Computed values

- MoWRh3Co3 [P-4m2]: SevenNet-0 (machine-learned potential) Voigt–Reuss–Hill shear modulus 44.33 GPa, modulus of elasticity (Hill average) 124.8 GPa, C11 247.6 GPa, C12 223.4 GPa, C13 202.0 GPa, C33 264.0 GPa
- monoclinic BaPCl [Cc, no. 9], -3% (001) biaxial strain: DFT-r2SCAN strain energy per atom 9.754 meV per atom, average in-plane stress (σ$_{xx}$ + σ$_{yy}$)/2 (tensile > 0) -1.659 GPa
- tetragonal Hf$_3$SnO$_8$ [I$\bar{4}$2m, no. 121]: DFT-PBE formation enthalpy -2.93 eV per atom
- tetragonal Ti$_2$GeO$_2$ [I$\bar{4}$m2, no. 119]: SevenNet-0+D3(BJ) (machine-learned potential) (remark: doubtful: it relaxed to a cell whose proportions differ from the given one's by over 8%) formation enthalpy -1.63 eV per atom
- Ga2AlPAs2 [Pm]: SevenNet-0 (machine-learned potential) mean atomic volume 22.7 Å³ per atom
- NbCrP8 [C2], on the lattice of VCrP8: AM05 D(E) averaged from about 0.2 eV below to about 0.2 eV above E$_F$ 0.253 states/eV per atom
- cubic NbMn$_2$Al [Fm$\bar{3}$m, no. 225], +0.5% (001) biaxial strain: SevenNet-0 (machine-learned potential) strain energy per atom 0.709 meV per atom, average in-plane stress (σ$_{xx}$ + σ$_{yy}$)/2 (tensile > 0) 1.700 GPa
- hexagonal Y$_5$Bi$_3$ [P6$_3$/mcm, no. 193]: PET-OMAD-S (machine-learned potential) formation enthalpy -0.81 eV per atom
- In3Ga2Sb5 [R3m], -3% biaxial strain in the (0001) plane, other dimensions held: MACE-MPA-0 (machine-learned potential) strain energy per atom 21.16 meV per atom, average in-plane stress (σ$_{xx}$ + σ$_{yy}$)/2 (tensile > 0) -3.553 GPa
- trigonal Ga$_3$PAsSb [P3m1, no. 156]: DFT-PBE formation enthalpy -0.25 eV per atom
- SnGeTe$_4$, isolated sheet: DFT-HSE06 (remark: doubtful: this k-mesh is coarse for a metal) vacuum work function 5.21 eV
- monoclinic VSiC$_2$ [Pm, no. 6]: PET-OMat-S (machine-learned potential) formation enthalpy -0.09 eV per atom
- rhombohedral CdNiO$_2$ [R$\bar{3}$m, no. 166], (0001)-plane biaxial strain: +2.4%, cell clamped out of plane: PBE+U highest spin moment of any atom 1.737 μ_B, strain energy per atom 13.80 meV per atom, average in-plane stress (σ$_{xx}$ + σ$_{yy}$)/2 (tensile > 0) 7.538 GPa
- hexagonal PF$_5$ [P6$_3$/mmc, no. 194]: rev-vdW-DF2 mean atomic volume 13.7 Å³ per atom
- orthorhombic Sr$_2$Cr$_2$O$_5$ [Pbam, no. 55]: PBE+U net magnetization 0.00 μB per atom
- trigonal SnGeTi2O8 [No. 143], at 6 GPa: MACE-MPA-0 (machine-learned potential) mean atomic volume 18.4 Å³ per atom
- orthorhombic Ir$_3$Co [Cmmm, no. 65]: TPSS D(E) averaged from about 0.4 eV below to about 0.4 eV above E$_F$ 1.105 states/eV per atom, highest spin moment of any atom 1.429 μ_B
- orthorhombic ZnCdSeTe [Pmm2, no. 25], under uniaxial strain of +2% in the [010] direction: GLLB-SC orientationally averaged effective hole mass (harmonic average) 0.230 m0
- hexagonal Ti$_3$NbAl$_2$C$_2$ [P$\bar{6}$m2, no. 187]: SevenNet-l3i5 (machine-learned potential) formation enthalpy -0.73 eV per atom
- beta-Ti: DFT-PBE density of states at the Fermi level 2.178 states/eV per atom, average electron speed at the Fermi level 2.922 10⁵ m/s
- orthorhombic La$_2$InPbSi$_2$ [Imm2, no. 44]: rSCAN D(E) averaged from about 0.2 eV below to about 0.2 eV above E$_F$ 0.436 states/eV per atom
- tetragonal SrFeNO$_2$ [P4/mmm, no. 123]: DFT-PBEsol net magnetization 0.39 μB per atom
- cubic YP [Fm$\bar{3}$m, no. 225]: DFT-PBE bulk modulus K 88 GPa
- HfPdSe4 [P2/m], +1.5% biaxial strain in the (100) plane: rev-vdW-DF2 (remark: doubtful) D(E) averaged from about 0.2 eV below to about 0.2 eV above E$_F$ 0.258 states/eV per atom
- HfTiVN3 [I4mm], +2.4% biaxial strain in the (001) plane: DFT-PBEsol D(E) averaged from about 0.2 eV below to about 0.2 eV above E$_F$ 0.588 states/eV per atom, strain energy per atom 23.17 meV per atom, average in-plane stress (σ$_{xx}$ + σ$_{yy}$)/2 (tensile > 0) 14.83 GPa
- rhombohedral WMoZn$_{12}$ [R$\bar{3}$m, no. 166], -1.5% (0001) biaxial strain: DFT-PBE (remark: doubtful) D(E) averaged from about 0.4 eV below to about 0.4 eV above E$_F$ 0.367 states/eV per atom, electron spin polarization in an energy window around E$_F$ -13.12 %
- orthorhombic GaAlP$_2$ [Pmc2$_1$, no. 26], under uniaxial strain of +2.4% in the [001] direction: DFT-PBE mean atomic volume 21.2 Å³ per atom
- CoNiIn2 [P4/mmm], -2.4% biaxial strain in the (001) plane, other dimensions held: MACE-MPA-0 (machine-learned potential) min. optical phonon freq. at Γ (imag. as negative) 115.1 cm^-1
- orthorhombic KIn$_2$Cl$_3$ [Immm, no. 71]: SevenNet-l3i5 (machine-learned potential) min. optical phonon freq. at Γ (imag. as negative) -56.69 cm^-1
- L12 Pt3In [Pm-3m]: DFT-PBE min. optical phonon freq. at Γ (imag. as negative) 94.08 cm^-1
- trigonal LaScO$_3$ [P3m1, no. 156]: AM05 orientationally averaged effective hole mass (harmonic average) 1.944 m0
- monoclinic TiNbMoSi$_6$ [P2, no. 3], +1.2% (001) biaxial strain: WC computed E$_{gap}$ 0.00 eV